{"formula": "gaseous MoO(NH2)2⁻", "case": "doublet, anion of: diamidooxomolybdenum", "xc": "r²SCAN-D4//ωB97X-D3(BJ)", "quartet–doublet electronic energy gap (E_Q − E_D) [eV]": 0.21}
{"formula": "clean Si(001)-2×1", "case": "band of the antisymmetric Ge-H stretch of GeH3 bonded to Ge (2 modes per cell) at the reacting site after the step GeH4(g) → GeH3* + H* (at neighbouring atoms of two dimers in one row (bare Ge and bare Ge)), 2.4 nm² cell", "xc": "DFT (PBEsol)", "remark": "the product may have lower forms", "harmonic freq. (intensity-weighted avg.) [1/cm]": 2102}
{"formula": "In on As's site near the interface of Al2O3 on In-terminated InAs(001)", "case": "5.1 Å into the InAs from interface 1, the upper cation-terminated (001) face of InAs against Al2O3, at a site bonded to 4 In", "xc": "HISS", "remark": "one site in one model; shallow levels aren't counted; a stable charge may be missing", "defect charge q stable over the whole InAs bandgap [e]": -1}
{"formula": "In-Zn-O in the amorphous phase (In:Zn at. ratio 1:3)", "case": "Zn atom (bonded to 4 O at 1.93 to 1.97 Å), sample 1, generated by quenching, no defect introduced", "xc": "r²SCAN with semicore states", "remark": "such values missed their lab check; a learned potential made the glass", "⁶⁷Zn quadrupolar coupling constant C_Q [MHz]": -11.9}
{"formula": "gaseous YI3", "case": "name: yttrium triiodide", "xc": "ωB97M-V without VV10//ωB97X-D3(BJ)", "remark": "not checked against measurements", "orientationally averaged static electronic polarizability [Å^3]": 21.9}
{"formula": "gas-phase dissociation GaMe2(CH2tBu) → GaMe(CH2tBu) + CH3", "xc": "B2GP-PLYP-D3(BJ)//ωB97X-D3(BJ)", "remark": "not checked against measurements", "bond strength (BDE, 0 K) [eV]": 3.15}
{"formula": "orthorhombic RuScSi", "xc": "PBEsol + Boltzmann transport", "remark": "the same calculation in r2SCAN missed its lab check; the mean free path is too short for Boltzmann transport to be reliable", "a-axis electron mean free path at 295 K, ρλ/ρ_ph [nm]": 1.95, "EMFP at 295 K, ∥ b (ρλ product / phonon-limited resistivity) [nm]": 2.25, "electron mean free path λ along c at 295 K, from the ρλ product and the phonon-limited resistivity [nm]": 1.96, "current-weighted average electronic mean free path in the a direction at 295 K [nm]": 2.19, "current-weighted average electronic mean free path in the b direction at 295 K [nm]": 2.48, "current-weighted electron mean free path along the c axis at 295 K [nm]": 2.16}
{"formula": "am-InGaZnO₄", "case": "O atom (bonded to 1 In, 1 Ga and 2 Zn; to 1 Ga and 3 Zn without the defect; 2.18 Å from the defect) at an O vacancy (charge +2; the missing O was bonded to 2 In, 1 Ga and 1 Zn; nearest metals In at 2.3 Å, In at 2.3 Å, Zn at 2.5 Å, Ga at 2.9 Å and Ga at 3.2 Å)", "xc": "r2SCAN meta-GGA", "remark": "not checked against measurements; a learned potential made the glass; without the cell's charged background, about 0.2 eV higher per unit of positive charge; with the core hole its sign may differ", "O 1s binding energy shift in the initial-state approximation, relative to the O mean in the pristine film [eV]": 0.11, "defect-induced initial-state shift in the O 1s binding energy of the same atom [eV]": 0.37}